## alpha-cristobalite SiO2 (P41212), +2% uniaxial strain along [110], other dimensions held
non-SCC DFTB (tight binding) results
E_strained − E_unstrained: 1.106 meV/atom
longitudinal stress in uniaxial tension (+) or compression (−): 1.324 GPa